DFT results

Crystal; System; Functional; Remark; Result
wurtzite AlN; vacancy–Y defect pair (V(Al)–Y(Al)), charge -1, spin 1, about Cs symmetry, nucleus: N with 2 Al at 1.78 to 1.79 Å and 1 Y at 2.10 Å, 3.16 Å from the atom with the most spin; HSE06; the sign means little, as η is near 1; "¹⁴N NQCC 2.39 MHz; EFG asymmetry parameter η 0.91"
wurtzite GaN; Li–As defect pair (Li(Ga)–As(N)), charge +1, spin 1/2, about C1 symmetry, nucleus: N with 3 Ga at 1.89 to 1.91 Å and 1 Li at 1.93 Å, 2.84 Å from the atom with the most spin; r2SCAN on HSE06 geometries; a lower, rearranged state exists; "¹⁴N NQCC -1.37 MHz; integrated spin magnetization in the atom's Voronoi volume 0.104 electrons"